First-principles data

## Y4AuCu2Zn [R-3m]
PET-OMAD-S (machine-learned potential) results
bulk modulus: 75 GPa

## hexagonal Sr$_{6}$SiSn$_{2}$ [P$\bar{6}$2m, #189]
DFT (PBEsol) results
bulk modulus: 30 GPa

## monoclinic Ga$_{4}$Se$_{3}$S [C2/m, #12]
MACE-MPA-0+D3(BJ) (machine-learned potential) results
bulk modulus: 39 GPa

## rhombohedral PbTl$_{2}$CaBr$_{6}$ [R3, #146]
r2SCAN meta-GGA results
bulk modulus: 21 GPa

## orthorhombic Zn$_{6}$Se$_{4}$TeS [C222, #21]
Stillinger-Weber (force field) results
bulk modulus: 71 GPa

## monoclinic Mo$_{3}$WTa [Cm, #8]
EAM (force field) results
bulk modulus: 266 GPa

## orthorhombic Al1 O3 Ti1 [Pnma]
SevenNet-0 (machine-learned potential) results
bulk modulus: 207 GPa

## trigonal Cu$_{2}$Ni$_{5}$Co$_{3}$ [P3m1, #156]
SevenNet-l3i5 (machine-learned potential) results
bulk modulus: 220 GPa

## tetragonal Al$_{3}$Pd$_{2}$Nb [P4/mmm, #123]
PET-OMat-S (machine-learned potential) results
bulk modulus: 146 GPa

## Y3PSb2 [Fmmm]
DFT (PBEsol) results
bulk modulus: 72 GPa

## orthorhombic CoRhZr$_{2}$ [Cmcm, #63]
r2SCAN meta-GGA results
bulk modulus: 163 GPa

## monoclinic Pb$_{2}$HgMgS$_{2}$Se$_{2}$ [P2/m, #10]
DFT (PBEsol) results
bulk modulus: 61 GPa

## orthorhombic Ca$_{5}$Sr$_{3}$ [Cmmm, #65]
PET-OMat-S (machine-learned potential) results
bulk modulus: 14 GPa

## In4SeS7 [Cm]
rVV10 results
bulk modulus: 38 GPa

## monoclinic Sr$_{4}$AsPClBr [P2/m, #10]
PET-OMAD-S (machine-learned potential) results
bulk modulus: 30 GPa

## monoclinic Cu$_{6}$Ni$_{4}$RhCo$_{3}$ [Pm, #6]
PET-OMat-S (machine-learned potential) results
bulk modulus: 165 GPa

## V2PdAu5 [I4/mmm]
SevenNet-0 (machine-learned potential) results
bulk modulus: 123 GPa

## Be2Zn2TeS3 [Cm]
PET-OMat-S (machine-learned potential) results
bulk modulus: 65 GPa

## hexagonal HgCaO$_{2}$ [P6$_{3}$/mmc, #194]
DFT (PBEsol) results
bulk modulus: 75 GPa

## hexagonal Sn$_{2}$Al$_{3}$CoLa$_{3}$ [P$\bar{6}$2m, #189]
DFT (PBEsol) results
bulk modulus: 72 GPa

## Au3In4Bi3 [P3m1]
DFT (PBEsol) results
bulk modulus: 59 GPa

## tetragonal SnAg$_{4}$Au$_{4}$ [I4/mmm, #139]
PET-OMat-S (machine-learned potential) results
bulk modulus: 96 GPa

## rock-salt NbC
HSE06 hybrid DFT results
bulk modulus: 332 GPa
experiment: bulk modulus 300 GPa (ultrasonic)

## rhombohedral HfSc$_{4}$N$_{4}$ [R$\bar{3}$m, #166]
r2SCAN meta-GGA results
bulk modulus: 164 GPa